Computed values

Formula; Symmetry; Case; Theory; Remark; Change of the net moment by a vacancy [μB]
tetragonal In2AgLiS4; No. 82; neutral Ag vacancy; r²SCAN+rVV10; -; 0.00
Sc3ZnN; R-3c; neutral N vacancy; DFT (r2SCAN); -; 0.00
tetragonal iron orthotantalate; No. 109; neutral O vacancy; DFT (r2SCAN); -; 0.70
tetragonal Pt4Ni4Fe; No. 139; neutral Ni vacancy; DFT (r2SCAN); -; -0.86
ilmenite-type magnesium metastannate; -; neutral O vacancy; hybrid DFT (HSE06); -; 0.00
orthorhombic ZnPdSc; No. 63; neutral Pd vacancy; DFT (r2SCAN); -; 0.00
hexagonal HfBaSi3O9; No. 188; neutral Si vacancy; DFT (r2SCAN); -; 0.00
tetragonal GaY2S; No. 141; neutral Y vacancy; r²SCAN+rVV10; -; 0.00
tetragonal Bi2SnMg; No. 122; neutral Bi vacancy; r²SCAN+rVV10; -; 0.00
orthorhombic HgPrCsSe3; No. 63; neutral Se vacancy; r²SCAN+rVV10; 4f moments left out; 0.00
chalcopyrite silver selenogallate; -; neutral Ag vacancy; DFT (r2SCAN); -; 0.00
triclinic NbMnO4; No. 2; neutral O vacancy; DFT (r2SCAN); -; 2
orthorhombic AlHg2AgS4; No. 31; neutral S vacancy; hybrid DFT (HSE06); -; 0.00
alpha-magnesium pyrovanadate; -; neutral vanadium vacancy; DFT (r2SCAN); -; 1
LaNiB3O7; Cmme; neutral O vacancy; DFT (r2SCAN); -; 0.00
Fe5Pt6Ga; Immm; neutral Fe vacancy; DFT (r2SCAN); -; -3.24
ilmenite-type magnesium metagermanate; No. 148; neutral O vacancy; DFT (r2SCAN); -; 0.00
triclinic FeGeSi30; No. 1; neutral Fe vacancy; DFT (r2SCAN); -; 0.00
tetragonal magnesium indium telluride; No. 82; neutral Mg vacancy; DFT (r2SCAN); -; 2
tetragonal AlCdCuTe3; No. 122; neutral Cd vacancy; r²SCAN+rVV10; -; 0.00
CdGaSbSe; Pca21; neutral Se vacancy; r²SCAN+rVV10; -; 0.00
orthorhombic Zn5Pt6Mn; No. 65; neutral Zn vacancy; DFT (r2SCAN); -; 0.00
PbGe4O9; P321; neutral O vacancy; DFT (r2SCAN); -; 0.00
NaNdS2; R-3m; neutral S vacancy; r²SCAN+rVV10; 4f moments left out; 0.00
AgCuSe2; C2/m; neutral Ag vacancy; DFT (r2SCAN); -; 0.00
tetragonal BeCd3S4; No. 121; neutral Cd vacancy; r²SCAN+rVV10; -; 0.00
monoclinic FeNiS4; No. 14; neutral Ni vacancy; DFT (r2SCAN); -; 0.70
triple perovskite barium cobalt niobate; -; neutral O vacancy; r²SCAN+U; -; 2
monoclinic ScSbS3; No. 11; neutral S vacancy; r²SCAN+rVV10; -; 0.00
orthorhombic AuLa3N; No. 62; neutral N vacancy; r²SCAN+rVV10; -; 0.00
tetragonal SnPtO4; No. 109; neutral O vacancy; DFT (r2SCAN); -; 0.00
hexagonal Pt3Lu7; No. 186; neutral Pt vacancy; DFT (r2SCAN); -; -0.30